Calculated properties

Calculations on RbLi2TaO4 (Ama2) with the learned potential PET-MAD, at its own relaxed structure and not DFT's yield a volume V from ML-potential-only geometry optimization of 14.79 Å^3/atom, a formation energy ΔE$_f$ predicted by a machine-learned interatomic potential (MLIP) for its own relaxed structure of -2.606 eV/atom and an energy above the convex hull after relaxation with a machine-learned potential alone of 20 meV atom⁻¹.